Calculated properties

Q: What does DFT (PBEsol) give for Rh5In6 (Immm, #71)?
A: The electronic DOS in a window of about ±0.4 eV centered on the Fermi energy is 0.422 states/eV per atom, the Hill-averaged shear modulus GH is 59.07 GPa, the modulus of elasticity (Hill average) is 156.7 GPa and the polycrystalline Poisson's ratio ν (Hill average) is 0.326.

Q: What does optPBE-vdW give for Li9Si2Ge (Immm, #71)?
A: The electronic DOS in a window of about ±0.4 eV centered on the Fermi energy is 0.345 states/eV per atom and the energy relative to the composition-weighted average of Li3Ge and Li3Si in their Fm-3m forms is 0.086 meV atom⁻¹.

Task: estimate the r²SCAN+SOC result for Sr_Ca^{0} (next to 4 Ba, 6 Ca and 2 Sr) in Ba3Sr3Ca8 (P-1, #2) (28-atom cell).
Answer: electronic DOS in a window of about ±0.4 eV centered on the Fermi energy 1.266 states/eV per atom

Q: What does r²SCAN+SOC give for In_Zr^{0} in ZrIn6 (Fm-3m, #225) (28-atom cell)?
A: The electronic DOS in a window of about ±0.4 eV centered on the Fermi energy is 0.481 states/eV per atom.

Q: What does GFN1-xTB (tight binding) give for N substituting for S (site 2 of 2) in TaW3S2Se6 (P3m1) (1 in 6)?
A: The electronic DOS in a window of about ±0.4 eV centered on the Fermi energy is 0.468 states/eV per atom.

Task: estimate the r²SCAN-L result for Bi substituting for S in famatinite Cu3SbS4 (I-42m) (1 in 16).
Answer: electronic DOS in a window of about ±0.4 eV centered on the Fermi energy 0.363 states/eV per atom

Task: estimate the HSE06 hybrid DFT result for Zr_Nb in cubic perovskite BaNbO3 (Pm-3m, #221) (25% Zr).
Answer: electronic DOS in a window of about ±0.4 eV centered on the Fermi energy 0.224 states/eV per atom

Q: What does vdW-DF-cx give for hP12-tungsten diboride (P6_3/mmc, #194)?
A: The electronic DOS in a window of about ±0.4 eV centered on the Fermi energy is 0.265 states/eV per atom.

Task: estimate the SCAN+rVV10 result for HfFeCoGa (F-43m, #216).
Answer: electronic DOS in a window of about ±0.4 eV centered on the Fermi energy 0.279 states/eV per atom

Q: What does r2SCAN meta-GGA give for V_Co^{0} in MnCo2Ga3 (P4/mmm, #123) (24-atom cell) (remark: doubtful)?
A: The electronic DOS in a window of about ±0.4 eV centered on the Fermi energy is 0.485 states/eV per atom, the spin polarization around the Fermi energy is -7.24 %, the total magnetic moment per cell is 10.52 Bohr magnetons and the max. atomic spin moment ms is 3.388 Bohr magnetons.

Q: What does vdW-DF3-opt2 give for Nb substituting for Zr in Zr2TiIr2In3 (Amm2) (1 in 6)?
A: The electronic DOS in a window of about ±0.4 eV centered on the Fermi energy is 0.541 states/eV per atom.

Q: What does HSE06 hybrid DFT give for V_Zn^{0} (next to 12 Zn) in AgZn4 (I4/mmm, #139) (25-atom cell)?
A: The electronic DOS in a window of about ±0.4 eV centered on the Fermi energy is 0.227 states/eV per atom.

Q: What does HSE06 hybrid DFT give for Hf substituting for La (14-fold site) in La3Ir2 (R-3) (1 in 18)?
A: The electronic DOS in a window of about ±0.4 eV centered on the Fermi energy is 0.642 states/eV per atom.

Task: estimate the DFT (PBEsol) result for Hf_Ta in Ta2Nb4Si5 (C2/c, #15) (1 in 8).
Answer: electronic DOS in a window of about ±0.4 eV centered on the Fermi energy 0.501 states/eV per atom

Q: What does r²SCAN+rVV10 give for Mo_Mn in CrMnPd6 (P4/mmm, #123) (1 in 4)?
A: The electronic DOS in a window of about ±0.4 eV centered on the Fermi energy is 0.984 states/eV per atom, the spin polarization around the Fermi energy is 30.25 %, the total magnetic moment per cell is 26.7 Bohr magnetons and the max. atomic spin moment ms is 4.298 Bohr magnetons.

Q: What does HSE06 hybrid DFT give for Pd_Zn^{0} in Pd2AuZn (P4/mmm, #123) (32-atom cell)?
A: The electronic DOS in a window of about ±0.4 eV centered on the Fermi energy is 0.211 states/eV per atom.

Q: What does HSE06 hybrid DFT give for D019 WIr3?
A: The electronic DOS in a window of about ±0.4 eV centered on the Fermi energy is 0.431 states/eV per atom.

Q: What does r²SCAN+SOC give for P substituting for N in Hf2InN (R-3m) (1 in 7)?
A: The electronic DOS in a window of about ±0.4 eV centered on the Fermi energy is 0.362 states/eV per atom.

Task: estimate the r2SCAN meta-GGA result for TaAu5 (P4/mmm).
Answer: electronic DOS in a window of about ±0.4 eV centered on the Fermi energy 0.417 states/eV per atom

Task: estimate the r2SCAN meta-GGA result for V_Ir^{0} in Ru3IrCu2Al6 (P4/mmm, #123) (48-atom cell).
Answer: electronic DOS in a window of about ±0.4 eV centered on the Fermi energy 0.455 states/eV per atom

Q: What does r²SCAN+SOC give for W3Au (Pm-3n, #223)?
A: The electronic DOS in a window of about ±0.4 eV centered on the Fermi energy is 0.697 states/eV per atom.

Task: estimate the r²SCAN+rVV10 result for MnPSe4 (C2/m, #12).
Answer: electronic DOS in a window of about ±0.4 eV centered on the Fermi energy 0.287 states/eV per atom, spin polarization around the Fermi energy 13.51 % and max. atomic spin moment ms 3.122 Bohr magnetons

Task: estimate the r²SCAN+SOC result for Ba2CaYTe4 (P2/m).
Answer: electronic DOS in a window of about ±0.4 eV centered on the Fermi energy 0.313 states/eV per atom

Task: estimate the r2SCAN meta-GGA result for Nb_Mo (14-fold site) in Mo3Cr (P4/mmm, #123) (1 in 24).
Answer: electronic DOS in a window of about ±0.4 eV centered on the Fermi energy 0.622 states/eV per atom

Task: estimate the r²SCAN+SOC result for Sn8Si7C (P1, #1).
Answer: electronic DOS in a window of about ±0.4 eV centered on the Fermi energy 0.120 states/eV per atom

Task: estimate the DFT (PBEsol) result for Al_Pt^{0} in Ti2PtNiAl2 (P-6m2, #187) (36-atom cell).
Answer: electronic DOS in a window of about ±0.4 eV centered on the Fermi energy 0.749 states/eV per atom

Task: estimate the DFT (PBEsol) result for La2Ru2SnSi (P4mm, #99).
Answer: electronic DOS in a window of about ±0.4 eV centered on the Fermi energy 0.727 states/eV per atom, Hill-averaged shear modulus GH 34.03 GPa, modulus of elasticity (Hill average) 88.98 GPa, C11 157.5 GPa, C12 71.81 GPa and C13 40.91 GPa

Q: What does DFT (PBEsol) give for Cu_Ir in Mo6IrPt (Pm-3, #200) (1 in 4)?
A: The electronic DOS in a window of about ±0.4 eV centered on the Fermi energy is 0.957 states/eV per atom.

Q: What does vdW-DF2 give for Bi substituting for Sn in SnSbAs2 (R3m) (1 in 7)?
A: The electronic DOS in a window of about ±0.4 eV centered on the Fermi energy is 0.504 states/eV per atom.

Q: What does rVV10 give for Li_Cu in Pd2CuAs (Fm-3m, #225) (1 in 8)?
A: The electronic DOS in a window of about ±0.4 eV centered on the Fermi energy is 0.455 states/eV per atom.

Task: estimate the optB88-vdW result for Ti_Hf in HfNi2ZnAl4 (I4/mmm, #139) (1 in 4).
Answer: electronic DOS in a window of about ±0.4 eV centered on the Fermi energy 0.393 states/eV per atom

Q: What does mBEEF give for Mg5NiRh5P (P1) (far pair)?
A: The electronic DOS in a window of about ±0.4 eV centered on the Fermi energy is 0.294 states/eV per atom.